Computed values

crystal; system; functional; remark; result
a 6-atom Fe cluster on bare NiAl(110); lowest flat-lying form; r²SCAN+rVV10; -; "minimum intra-cluster Fe-Fe bond length 2.34 Å; distance to the nearest surface Ni atom 2.30 Å; net atomic charge summed over the cluster, Bader method -0.28 e; sum of the Hirshfeld spin moments of the cluster atoms 19.0 Bohr magnetons; cluster–substrate binding energy excluding the relaxation of the detached cluster (positive = bound) 12.74 eV"
supported Fe_2 cluster on bare GaAs(110); energetically best arrangement flat on the substrate; r²SCAN+rVV10; "an atom lies within the surface; the flat form isn't level"; "minimum intra-cluster Fe-Fe bond length 2.38 Å; distance to the nearest surface As atom 2.33 Å; net atomic charge summed over the cluster, Bader method 0.61 e; sum of the Hirshfeld spin moments of the cluster atoms 4.9 Bohr magnetons; cluster–substrate binding energy excluding the relaxation of the detached cluster (positive = bound) 4.24 eV"
supported Fe_6 cluster on bare TiC(100); energetically best mounded or standing shape; r²SCAN+rVV10; -; "minimum intra-cluster Fe-Fe bond length 2.30 Å; distance to the nearest surface C atom 1.88 Å; net atomic charge summed over the cluster, Bader method 0.93 e; sum of the Hirshfeld spin moments of the cluster atoms 17.6 Bohr magnetons; cluster–substrate binding energy excluding the relaxation of the detached cluster (positive = bound) 10.77 eV"